According to DFT (r2SCAN), LiYSb2 in P4/nmm (no spin) has a density ρ of 5.75 g/cm^3, a cohesive energy Ec of 3.63 eV atom⁻¹ and a Fermi-level density of states of 0.24 per eV per atom.
At the DFT (PBE) level, betaII-lithium zinc silicate shows a density ρ of 3.40 g/cm^3, a formation energy ΔEcp relative to the most competing phases of -31 meV per atom and a cohesive energy Ec of 4.96 eV atom⁻¹.
According to r2SCAN+U, FeCr2O4 in I41/amd has a density ρ of 5.02 g/cm^3. Experimentally, FeCr2O4 (chromite, spinel, Fd-3m) has a density of 5.09 g/cm³ (X-ray density).
At the r2SCAN+rVV10 level, AgBiI₆Rb₂ in P-3m1 shows a density ρ of 4.96 g/cm^3, a formation energy ΔEcp relative to the most competing phases of 33 meV per atom and a cohesive energy Ec of 2.54 eV atom⁻¹.
At the r2SCAN+rVV10 level, KN₄O₂Re₃ in Amm2 shows a density ρ of 8.11 g/cm^3, a formation energy ΔEcp relative to the most competing phases of -1 meV per atom and a cohesive energy Ec of 5.74 eV atom⁻¹.
According to DFT (r2SCAN), Co₂NbTi in Fm-3m has a density ρ of 7.68 g/cm^3, a cohesive energy Ec of 5.39 eV atom⁻¹ and a Fermi-level density of states of 0.914 per eV per atom.
According to r2SCAN+U, IrMg₂NiO₆ in R3 has a density ρ of 6.33 g/cm^3 and a formation energy ΔEcp relative to the most competing phases of 49 meV per atom.
At the DFT (r2SCAN) level, K3NiO3 in P21/m shows a density ρ of 2.68 g/cm^3, a formation energy ΔEcp relative to the most competing phases of 37 meV per atom and a cohesive energy Ec of 3.56 eV atom⁻¹.